Computed values

## PbRbSbBr4Cl2 (C2, monoclinic)
PBEsol results
m_e*: 0.64 m0

## HfS (I41md), -2% biaxial strain in the (001) plane
HISS results
calculated minimum direct energy gap: 0.713 eV
total energy per atom referenced to zero strain: 15.62 meV/atom
average in-plane stress (σ_xx + σ_yy)/2 (tensile > 0): -7.583 GPa

## Al2Ga5As4Sb3 (R3m, rhombohedral), biaxial ε_∥ = -0.5%, (10-10) plane
SevenNet-0 (machine-learned potential) results
atomic volume: 26.2 Å³ per atom

## TaPSe (Immm, orthorhombic)
PBEsol results
remark: doubtful: it relaxed to a cell whose proportions differ from the given one's by over 8%
density of states N(E) averaged over approximately E_F ± 0.4 eV: 0.430 states/eV per atom

## delafossite silver gallate (R-3m, rhombohedral), -2% uniaxial strain parallel to [0001]
LDA results
total energy per atom referenced to zero strain: 6.375 meV/atom
uniaxial stress (+ tensile, − compressive): -8.710 GPa

## InZr2N MAX phase, +2% (11-20) biaxial strain, out-of-plane dimension fixed
r²SCAN+SOC results
density of states N(E) averaged over approximately E_F ± 0.2 eV: 0.424 states/eV per atom

## In4AsBi3 (P-43m, cubic)
r2SCAN results
atomic volume: 35.8 Å³ per atom

## CdSe (P42/mnm), +2.4% shear strain between [110] and [001]
r2SCAN results
calculated minimum direct energy gap: 1.178 eV
measured: unstrained CdSe (α, P63mc): band gap = 1.74 eV (298 K)

## Ge5SSe2Te2 (R3m, rhombohedral)
PET-OMAD-S (machine-learned potential) results
second-order elastic constant C44: 34.41 GPa
polycrystalline Poisson's ratio ν (Hill average): 0.254
v_L (polycrystal): 3.624 km s⁻¹
speed of sound (shear waves, polycrystal): 2.083 km s⁻¹
Debye temperature from elastic constants: 242.1 K

## InCu3Sb (P-6m2, hexagonal)
r2SCAN results
volumetric mass density: 8.158 g/cc
average distance from each atom to its closest neighbor: 2.554 Å
a-axis lattice constant: 4.345 Å
length of lattice vector c: 5.319 Å
average distance from the Cu site to its 11 nearest neighbors: 2.786 Å

## TlCs4I4Cl (I4, tetragonal), -1.6% uniaxial strain parallel to [100]
DD-RSH-CAM results
calculated minimum direct energy gap: 6.119 eV

## Ba3Ga2O6 (I4/mmm)
mBJ results
m_e*: 0.51 m0